First-principles data

formula & symmetry & case & theory & remark & energy relative to the P63mc (form 1) phase [meV atom⁻¹] \\
\hline
4H-ZnSe & P6$_3$mc & started as P63mc (form 2) & HSE06 & doubtful: it includes the strain energy of another functional's geometry & 1.18 \\